Calculated properties

| formula | space group | case | functional | remark | result |
|---|---|---|---|---|---|
| (11-20)-oriented rhombohedral Al2IrLa surface | R3m, no. 160 | 8.7 Å film | r²SCAN | - | average DOS within approximately ±0.2 eV of the Fermi level 0.510 states/eV per atom |
| (010)-oriented monoclinic TaTi2Zr3N6 surface | C2/m, no. 12 | 4.7 Å film | HSE | - | average DOS within approximately ±0.2 eV of the Fermi level 0.423 states/eV per atom |
| VRu3 | - | (111) film, about 9 Å thick, with Zn for the outermost Ru | GGA-PBEsol | - | average DOS within approximately ±0.2 eV of the Fermi level 0.677 states/eV per atom |
| (11-20)-oriented rhombohedral NiPtBa2 surface | R3m, no. 160 | 4.3 Å film | r²SCAN | - | average DOS within approximately ±0.2 eV of the Fermi level 0.826 states/eV per atom; spin polarization near EF -25.11 %; maximum site-projected spin moment 0.463 Bohr magnetons |
| (11-20)-oriented rhombohedral Sn2Pd4MgSr surface | R-3m, no. 166 | 9.0 Å film | GGA-PBEsol | doubtful | average DOS within approximately ±0.2 eV of the Fermi level 0.461 states/eV per atom |
| CoNi5Cu4 | P4/mmm | (110) surface, 7.0 Å film | r²SCAN | - | average DOS within approximately ±0.2 eV of the Fermi level 0.950 states/eV per atom; spin polarization near EF -69.24 %; maximum site-projected spin moment 2.131 Bohr magnetons |
| FePt4Ni4 | I4/mmm | (100) surface, 7.8 Å film | r2SCAN+rVV10 | - | average DOS within approximately ±0.2 eV of the Fermi level 0.756 states/eV per atom; spin polarization near EF -53.70 %; maximum site-projected spin moment 3.301 Bohr magnetons |
| La5CS4 | - | film with its surfaces parallel to the (110) planes, about 13 Å thick ({210} on the underlying cubic axes) | HSE | - | average DOS within approximately ±0.2 eV of the Fermi level 0.334 states/eV per atom |
| (010)-oriented orthorhombic VTi2Si2Ge surface | Cmmm, no. 65 | 6.4 Å film | r²SCAN | doubtful | average DOS within approximately ±0.2 eV of the Fermi level 0.612 states/eV per atom; spin polarization near EF -6.44 %; maximum site-projected spin moment 1.349 Bohr magnetons |
| Nb4W3Mo4 | - | (110) film, about 9 Å thick (on the ordered crystal's own axes), with Cr for the outermost W | r²SCAN | - | average DOS within approximately ±0.2 eV of the Fermi level 0.773 states/eV per atom |
| MoIr2 | I41/amd | (001) surface, 11.5 Å film | rev-vdW-DF2 | - | average DOS within approximately ±0.2 eV of the Fermi level 0.904 states/eV per atom |
| (110)-oriented monoclinic In2AuBa8 surface | C2/m, no. 12 | 11.2 Å film | HSE | - | average DOS within approximately ±0.2 eV of the Fermi level 0.919 states/eV per atom |